Simulation summary

[PBE0-D3(BJ)] gas-phase reaction WH6 → WH5 + H: interatomic distance from tungsten to the hydrogen atom of the leaving ligand in the reactant = 1.700 angstrom, total Wiberg-Mayer bond order to the leaving ligand = 0.92, relaxed force constant of the bond that breaks = 234 N/m, atoms-in-molecules (AIM) charge on the leaving ligand in the reactant = -0.37 e, vertical bond dissociation energy, electronic energy only = 319 kJ/mol